At the r2SCAN on HSE06 geometries level, Mo(i) in silicon (charge +1, spin 1/2, about C3v symmetry, nucleus: Si with 4 Si at 2.36 to 2.37 Å, 5.93 Å from the atom with the most spin, mean of 3 alike) (remark: sensitive to the k-mesh; the isotropic part lacks core polarization) shows an A_iso(²⁹Si) of -6.52 MHz and an anisotropic ²⁹Si hyperfine constant b (A∥ = a + 2b) of -1.37 MHz. At the r2SCAN on HSE06 geometries level, the P(Si)-V(C) associate in 4H-silicon carbide (4H polytype, charge +2, spin 1/2, on the quasi-cubic site of C and the quasi-cubic site of Si, about C3v symmetry, nucleus: Si with 3 C at 1.85 to 1.86 Å, 3.25 Å from the atom with the most spin, mean of 3 alike) (remark: the isotropic part lacks core polarization) shows an A_iso(²⁹Si) of -51.9 MHz and an anisotropic ²⁹Si hyperfine constant b (A∥ = a + 2b) of -7.53 MHz. According to r2SCAN on HSE06 geometries, Re(Si) in alpha-quartz silica (space group P3_221) (charge -1, spin 2, about C2 symmetry, nucleus: Si with 4 O at 1.57 to 1.63 Å, 3.31 Å from the atom with the most spin, mean of 2 alike) (remark: the ground state is unsure; the isotropic part lacks core polarization) has an A_iso(²⁹Si) of -8.69 MHz and an anisotropic ²⁹Si hyperfine constant b (A∥ = a + 2b) of -0.68 MHz. At the PBEsol on HSE06 geometries level, Ti(i) in beta-silicon nitride (charge 0, spin 1, about Ci symmetry, nucleus: Si with 4 N at 1.72 to 1.75 Å, 2.8 Å from the atom with the most spin, mean of 2 alike) (remark: this charge is never the stable one; the isotropic part lacks core polarization) shows an A_iso(²⁹Si) of -2.47 MHz and an anisotropic ²⁹Si hyperfine constant b (A∥ = a + 2b) of -1.33 MHz. At the HSE06 level, the Al(Si)-H(i) associate in sinoite (disilicon dinitride oxide) (charge +1, spin 1/2, about C1 symmetry, nucleus: Si with 1 O at 1.61 Å and 3 N at 1.70 to 1.77 Å, 1.77 Å from the atom with the most spin) (remark: the isotropic part lacks core polarization) shows an A_iso(²⁹Si) of 26.1 MHz and an anisotropic ²⁹Si hyperfine constant b (A∥ = a + 2b) of 0.38 MHz.